{"compound": "α-cristobalite SiO2(101) with 4.9 single silanols per nm²", "system": "C atom (in C7H9Ru; bonded to 3 C and Ru) of the adsorbed product of the step O-H* + Ru(EtCp)(dmpd) → O-Ru(EtCp)* + Hdmpd (dmpd = 2,4-dimethylpentadienyl), coverage 0.61 per nm²", "method": "r2SCAN on r2SCAN+rVV10 geometries", "remark": "the product may have lower forms", "ground-state Bader charge of C [e]": -0.12, "net Bader charge of the core-ionized carbon atom, core-hole charge included [e]": -1.16, "increase in the adsorbate's Bader electron population with the core hole (an overestimate of the charge transfer)": 0.15}
{"compound": "wz-Zn0.67Mg0.33O with Hf and compensating vacancies on 4.17% and 4.17% of the cation lattice sites, respectively", "system": "zero pressure, one Zn28Mg16Hf2O48 SQS", "method": "LDA", "remark": "not checked against measurements", "lattice constant a [Å]": 3.256, "c-axis length [Å]": 4.953}
{"compound": "isolated Mg⁰–Pd⁰ atom pair", "system": "lowest electronic state found, classical scattering, repulsive part of the potential, Mg projectile on a stationary Pd target, lab-frame energy", "method": "scalar-relativistic r2SCAN", "remark": "not checked against measurements", "elastic stopping cross section at 123 eV [eV Å²]": 132, "elastic stopping cross section at 369 eV [eV Å²]": 237, "elastic stopping cross section at 1228 eV [eV Å²]": 392, "elastic stopping cross section at 3685 eV [eV Å²]": 560}
{"compound": "Σ39 (752)[-111] symmetric tilt grain boundary in fcc Cu", "method": "r2SCAN", "closest Cu-Cu approach [Å]": 2.25}